r²SCAN predicts that a Ga atom (bonded to 5 O; 3.08 Å from the defect) at interstitial H (charge -1; as H on metal; nearest metals Ga at 1.6 Å, Ga at 2.6 Å, Ga at 2.7 Å, Ga at 2.8 Å and Zn at 2.9 Å) in amorphous Ga-Zn-O with Ga:Zn = 5:1 (remark: such values missed their lab check; a learned potential made the glass; usually not the lowest form at this charge; the sign means little, as η is near 1) has a C_Q (e²qQ/h) of ⁷¹Ga of 16.0 MHz and an asymmetry parameter of the nuclear quadrupole interaction of 1.
r²SCAN on r²SCAN+rVV10 geometries predicts that a surface O atom (bonded to 2 Hf, and to Si of the adsorbate; 2.8 Å below the adsorbate-free surface's top heavy atom) beside intact adsorbed SiF4 on a-HfO2 (6.7 F/nm²) (surface coverage 0.84 nm⁻²) (remark: one small patch, and a learned potential made the glass; the surface is metastable, as it has a lower form; a bond of the surface opens) has an atoms-in-molecules (AIM) charge on O in the ground state of -1.51 e and a Bader charge on O in the core-hole state, including the charge of the hole of -0.88 e.